DFT results

formula & symmetry & method & result \\
\hline
Ta4Nb2Sn3C3 & C2/c & r2SCAN & mean Bader basin volume (Ta) 13.9 Å³; mean Bader basin volume (Nb) 13.8 Å³; mean Bader basin volume (Sn) 23.7 Å³; mean Bader basin volume (C) 11.5 Å³ \\
Mn3RhSe6 & R3 & r2SCAN & mean Bader basin volume (Mn) 11.4 Å³; mean Bader basin volume (Rh) 15.7 Å³; mean Bader basin volume (Se) 25.9 Å³ \\
Al2(HPO3)3·4H2O & P21 & r2SCAN & mean Bader basin volume (Al) 3.2 Å³; mean Bader basin volume (H) 4.1 Å³; mean Bader basin volume (P) 3.6 Å³; mean Bader basin volume (O) 16.1 Å³ \\
C7H14N4O5S & P1 & r²SCAN+rVV10 & mean Bader basin volume (C) 6.5 Å³; mean Bader basin volume (H) 3.8 Å³; mean Bader basin volume (O) 15.1 Å³; mean Bader basin volume (N) 12.5 Å³; mean Bader basin volume (S) 33.4 Å³ \\
SrScBi2 & R-3m & r²SCAN+rVV10 & mean Bader basin volume (Sr) 21.2 Å³; mean Bader basin volume (Sc) 13.2 Å³; mean Bader basin volume (Bi) 47.4 Å³ \\
Pt3CuAs8 & R-3 & r2SCAN & mean Bader basin volume (Pt) 19.4 Å³; mean Bader basin volume (Cu) 12.6 Å³; mean Bader basin volume (As) 18.2 Å³ \\
C15H15IN2O4 & Cc & r²SCAN+rVV10 & mean Bader basin volume (C) 10.1 Å³; mean Bader basin volume (H) 5.3 Å³; mean Bader basin volume (O) 17.2 Å³; mean Bader basin volume (N) 13.3 Å³; mean Bader basin volume (I) 46.2 Å³ \\
Ag10Si3S11 & P-1 & r2SCAN & mean Bader basin volume (Ag) 20.1 Å³; mean Bader basin volume (Si) 5.8 Å³; mean Bader basin volume (S) 24.9 Å³ \\
YPaGe2O8 & I-4m2 & r2SCAN & mean Bader basin volume (Y) 11.8 Å³; mean Bader basin volume (Pa) 14.7 Å³; mean Bader basin volume (Ge) 8.0 Å³; mean Bader basin volume (O) 14.5 Å³ \\
Fr3AmF8 & I4/mmm & r2SCAN & mean Bader basin volume (Fr) 40.3 Å³; mean Bader basin volume (Am) 13.9 Å³; mean Bader basin volume (F) 15.7 Å³ \\
Ta4CoRh & P4/mcc & r2SCAN & mean Bader basin volume (Ta) 16.1 Å³; mean Bader basin volume (Co) 14.5 Å³; mean Bader basin volume (Rh) 17.8 Å³ \\
MgPd8Al2 & Immm & r2SCAN & mean Bader basin volume (Mg) 5.3 Å³; mean Bader basin volume (Pd) 18.5 Å³; mean Bader basin volume (Al) 6.1 Å³ \\
KCrAs2O7 & P-1 & r²SCAN+U & mean Bader basin volume (K) 20.5 Å³; mean Bader basin volume (Cr) 7.7 Å³; mean Bader basin volume (As) 7.8 Å³; mean Bader basin volume (O) 15.5 Å³ \\
Cu2Ge & I4/mmm & r2SCAN & mean Bader basin volume (Cu) 12.1 Å³; mean Bader basin volume (Ge) 15.4 Å³ \\
Ag3OsCl2F6 & C2/m & r2SCAN & mean Bader basin volume (Ag) 21.4 Å³; mean Bader basin volume (Os) 10.6 Å³; mean Bader basin volume (Cl) 27.6 Å³; mean Bader basin volume (F) 13.9 Å³ \\
AuZr4N3 & P63/mmc & r2SCAN & mean Bader basin volume (Au) 26.1 Å³; mean Bader basin volume (Zr) 12.5 Å³; mean Bader basin volume (N) 12.7 Å³ \\